| crystal | system | functional | remark | mean length of the bonds involved in the stretch [Å] |
|---|---|---|---|---|
| α-cristobalite SiO2(101) surface with 4.9 single silanol groups per nm² | band of the O-H stretch of OH bonded to Y (one mode per cell) at the reacting site before the step Y-O-H* + HfCl4 → Y-O-HfCl3* + HCl (earlier: YCp3 binds at O-H and loses Cp as CpH, then H2O replaces the grafted group's Cp with OH, releasing CpH (twice)), cell area 1.6 nm² | r2SCAN+rVV10 | one OH had gained or lost an atom beforehand, which the equation doesn't show | 0.954 |
| hydroxylated monoclinic HfO2(001), with 7.6 bridging OH per nm² | band of the Hf-O stretch of OH bonded to three Hf (mixed with the symmetric Hf-O stretch of OH bonded to two Hf; the higher in wavenumber of 2 such; one mode per cell) at the reacting site before the step O-H* + O-HfCl3* → (O)2HfCl2* + HCl (earlier: HfCl4 binds at O-H and loses Cl as HCl; one surface proton had also moved), 1.1 nm² cell | DFT-PBEsol | - | 2.118 |
| amorphous InGaZnO4 with a surface OH density of 6.9 nm⁻² | band of the C-C stretch of CH3 bonded to C (mixed with the rock of CH3 bonded to C; the higher in wavenumber of 2 such; one mode per cell) at the reacting site before the step O-AlMe(OiPr)* + H2O → O-Al(OH)(OiPr)* + CH4 (earlier: AlMe2(OiPr) monomer binds at O-H and loses Me as CH4), cell area 1.2 nm² | rev-vdW-DF2 | one small patch, and a learned potential made the glass | 1.521 |